When 4H-SiC covered by amorphous Hf$_{0.9}$Sr$_{0.1}$O$_{1.63}$N$_{0.18}$ is calculated with r2SCAN with hybrid band edges (remark: a learned potential made the glass; this method failed a lab check: barrier for electrons), the electron barrier height is 0.368 eV.
We ran r2SCAN+rVV10 on bcc Nb(100) deposited on vacancy-ordered double perovskite Cs$_2$ZrCl$_6$(100) and found that its minimum atom–atom distance between film and substrate is 2.73 Å and its interfacial dipole energy is 1.49 eV.
We ran r2SCAN+rVV10 with HSE06 band edges on hexagonal InN(11$\bar{2}$0) contacted by orthorhombic FeAl$_3$Si$_2$(001) (remark: this method failed a lab check: a barrier's change between two metals on one substrate) and found that its Schottky barrier height for electrons is -0.69 eV and its Schottky barrier height for holes is 1.38 eV.
When chalcopyrite CuAlTe$_2$(110) with a tetragonal AlInAs$_2$(100) [zincblende (110)] overlayer is calculated with r2SCAN+rVV10 (remark: not checked against measurements), the ΔE$_v$ (AlInAs$_2$ relative to CuAlTe$_2$) is -0.44 eV and the ΔE$_c$ (AlInAs$_2$ relative to CuAlTe$_2$) is -0.87 eV.
When monoclinic In$_2$Ge$_2$O$_7$(110) contacted by fcc Pt(110) is calculated with r2SCAN+rVV10 with HSE06 band edges (remark: this method failed a lab check: a barrier's change between two metals on one substrate), the Schottky barrier height for electrons is 0.59 eV and the Schottky barrier height for holes is 3.29 eV.
When tetragonal Ti$_5$Si$_4$(100) deposited on hexagonal Sc$_5$Si$_3$(0001) is calculated with r2SCAN+rVV10, the W$_{sep}$ is 2.95 J m⁻², the minimum atom–atom distance between film and substrate is 2.46 Å and the contact potential is 1.35 eV.
When the junction between Ga$_{0.875}$In$_{0.125}$As and MgS, (110) orientation, at the in-plane lattice constant of GaAs is calculated with HSE06+SOC (remark: this method failed a lab check: barrier for electrons), the ΔE$_c$ (MgS relative to Ga0.875In0.125As) is 0.697 eV.
When VNi2Ga on 3C-SiC(001) is calculated with r2SCAN with HSE06 band edges (remark: this method failed its lab check), the Schottky barrier height for electrons is 0.63 eV and the Schottky barrier height for holes is 1.59 eV.